{"compound": "intermetallic Ta2NbRu3", "space_group": "P4/mmm, tetragonal", "system": "biaxially strained by -3% in the (001) plane", "method": "PET-OMAD-S (machine-learned potential)", "volume [Å³/atom]": 15.2}
{"compound": "barium sulfide (Ba2S3)", "space_group": "I41md, tetragonal", "system": "+4.5% axial strain in the [001] direction", "method": "GLLB-SC", "calculated smallest direct gap [eV]": 3.155}
{"compound": "Cd2SnGeO6", "space_group": "R3, rhombohedral", "method": "MACE-MPA-0+D3(BJ) (machine-learned potential)", "volume [Å³/atom]": 11.5}
{"compound": "intermetallic PdInSn", "space_group": "Amm2, orthorhombic", "method": "GGA-PBEsol", "mean Fermi velocity [10⁵ m/s]": 8.359}
{"compound": "molybdenum zirconium selenide (Mo2ZrSe6)", "system": "atomically thin sheet", "method": "GGA-PBE", "remark": "doubtful: it includes the strain energy of another functional's geometry", "formation energy [eV/atom]": -0.76}
{"compound": "Au8S", "space_group": "Immm", "system": "started as Immm", "method": "GGA-PBEsol", "volume [Å³/atom]": 18.7}
{"compound": "sodium gold rhenium oxide (NaAuRe2O8)", "space_group": "I-4, tetragonal", "system": "under 4.5 GPa pressure", "method": "r²SCAN", "remark": "doubtful", "hole mass (harmonic mean over directions) [m_e]": 4.283}
{"compound": "ordered Hg0.25Zn0.75S", "space_group": "P-4m2, tetragonal", "system": "biaxially strained by -2.4% in the (001) plane", "method": "CHGNet 0.3.0 (machine-learned potential)", "volume [Å³/atom]": 21.5}